## ZnInGaO4 (zinc indium gallium oxide) (#160), Er_Zn center, ordered host, 1×10²⁰ defects per cm³ in charge state +1, at 300 K, within the RTA, excluding free-carrier scattering
PBEsol (partly with r²SCAN force constants) + T-matrix and Boltzmann transport results
remark: the same calculation in r2SCAN missed its lab check on dopants that give free carriers; the defect's scattering is probably a little low; the real, disordered material conducts heat much less well
cutoff phonon mean free path for 50% accumulation of κ_lat: 170 nm